DFT results

MAX-phase V<sub>2</sub>GeC was studied in r²SCAN, where its spin polarisation of the current, negative for the minority spin equals 0.00 %, its lowest plasma frequency of any direction equals 4.19 eV, its highest plasma frequency of any direction equals 4.26 eV, its resistivity times mean free path equals 11.5 10⁻¹⁶ Ω m², its resistivity times mean free path, along the best axis equals 10.8 10⁻¹⁶ Ω m² and its resistivity times mean free path, along the worst axis equals 11.9 10⁻¹⁶ Ω m².
Within r2SCAN0, orthorhombic Ba<sub>2</sub>Hg(BO<sub>3</sub>)<sub>2</sub> (Pnnm, no. 58) is found to have a volume of 18.8 Å³/atom.
rhombohedral NbOCl (R3m, no. 160) was studied in r2SCAN+rVV10, where its volume equals 15.0 Å³/atom.
The (101) surface plane of tetragonal CdBe<sub>2</sub>Te<sub>3</sub> (P4<sub>2</sub>/mnm, no. 136) was studied in r2SCAN+rVV10, where its surface energy equals 0.38 J/m2.
Within r²SCAN, LiAl5S8 (Pmma) is found to have a magnetic moment of 0.00 μB/atom.
hexagonal Na<sub>3</sub>Be<sub>3</sub>GeAs<sub>2</sub> (P-62m, no. 189) was studied in r²SCAN, where its volume equals 19.0 Å³/atom.
Within HSE06+D3, rhombohedral Ca<sub>3</sub>SnTe<sub>2</sub>Br<sub>4</sub> (R3m, no. 160) is found to have a magnetic moment of 0.00 μB/atom.
Within r²SCAN, orthorhombic MgZnO<sub>2</sub> (Cmmm, no. 65) is found to have a bulk modulus of 126 GPa.
rhombohedral Cu<sub>2</sub>Be<sub>3</sub>O<sub>4</sub> (R-3m, no. 166) was studied in r2SCAN+U, where its magnetic moment equals 0.00 μB/atom.
monoclinic AlWO<sub>4</sub> (C2/m, no. 12) was studied in r2SCAN+U, where its share of the heat-carrying phonons' scattering that is by four-phonon collisions at 300 K by the Boltzmann equation in r2SCAN+U equals 2.4 %.
Within HSE06, tetragonal AgCd<sub>2</sub>InS<sub>4</sub> (I-4, no. 82) is found to have a theoretical least direct gap of 1.72 eV.
Within r2SCAN+D4, trigonal Nb<sub>2</sub>CSe<sub>2</sub> (P-3m1, no. 164) is found to have a shear modulus of 46 GPa and a Young's modulus of 112 GPa.
Within r²SCAN, UFeC2 (P4/nmm) is found to have a density of 11.39 g/cm³ and a cohesive energy of 6.48 eV/atom. Experiment gives UFeC2 (P4/nmm) a density of 11.52 g/cm³ (tetragonal, X-ray).
monoclinic LiCd<sub>2</sub>InSb<sub>4</sub> (Pc, no. 7) was studied in r²SCAN, where its density equals 5.94 g/cm³ and its cohesive energy equals 2.24 eV/atom.
Within AMSET without the carriers' screening of phonons (r2SCAN's bands fitted to HSE06's, with spin-orbit coupling), Ag2ZnSnTe4 (I-4) (temperature: 900, bands: hse06, carriers: holes, doping: 19) is found to have a rate at which polar phonons scatter holes in the pure crystal at 900 K of 62.6 per ps and a Seebeck coefficient with 10¹⁹ holes per cm³ at 900 K by AMSET of 402 μV/K.
MgTiSb2O8 (Immm) was studied in DD-r2SCANH with spin-orbit coupling, where its theoretical band gap equals 4.49 eV.
Within r²SCAN, monoclinic CaNi<sub>2</sub>O<sub>4</sub> (P2<sub>1</sub>/m, no. 11) is found to have a bulk modulus of 145 GPa.
Within r²SCAN, monoclinic Cs<sub>2</sub>SnO<sub>3</sub> (C2/m, no. 12) is found to have a formation energy of -1.66 eV/atom.
Within r²SCAN, ScAlTiO5 (Pnma) (temperature: 300) is found to have a lattice thermal conductivity in its best direction at 300 K by the Boltzmann equation in r2SCAN of 9.61 W/(m K), a mean lattice thermal conductivity with one isotope of each element at 300 K by the Boltzmann equation in r2SCAN of 9.09 W/(m K), a share of the heat-carrying phonons' scattering that is by four-phonon collisions at 300 K by the Boltzmann equation in r2SCAN of 8.0 %, a free path beyond which half of the heat is carried at 300 K by the Boltzmann equation in r2SCAN of 59.8 nm, a lattice thermal conductivity along a at 300 K by the Boltzmann equation in r2SCAN of 8.90 W/(m K) and a lattice thermal conductivity along b at 300 K by the Boltzmann equation in r2SCAN of 9.61 W/(m K).
Within r²SCAN, tetragonal BeGeAs<sub>2</sub> (I-42d, no. 122) (temperature: 300) is found to have a lattice thermal conductivity along c at 300 K by the Boltzmann equation in r2SCAN of 43.86 W/(m K) and a rise in the lattice thermal conductivity in r2SCAN at 300 K with one isotope of each element of 5.9 %.
TlTe2 (P-3m1) was studied in r²SCAN, where its root-mean-square Fermi velocity equals 10.12 10⁵ m/s.
orthorhombic GaSbI (Pnna, no. 52) was studied in HSE06+D3, where its theoretical least direct gap equals 1.68 eV, its density equals 5.44 g/cm³ and its energy above competing phases equals 81 meV/atom.
The (110) surface of Au2Cd3 (Cmcm) was studied in r²SCAN, where its work function equals 4.29 eV.
tetragonal Al<sub>4</sub>Si<sub>3</sub>O<sub>12</sub> (I-42d, no. 122) (temperature: 300) was studied in Boltzmann equation in r2SCAN, where its mean lattice thermal conductivity at 300 K by the Boltzmann equation in r2SCAN equals 20.90 W/(m K), its lattice thermal conductivity in r2SCAN at 300 K in the worst direction equals 16.2 W/(m K), its ratio of the best direction's lattice thermal conductivity to the worst's at 300 K by the Boltzmann equation in r2SCAN equals 1.43, its mean width of the phonons, as a share of their frequency, at 300 K by the Boltzmann equation in r2SCAN equals 0.65 % and its share of the lattice thermal conductivity that is tunnelling between modes at 300 K by the Boltzmann equation in r2SCAN equals 4.77 %.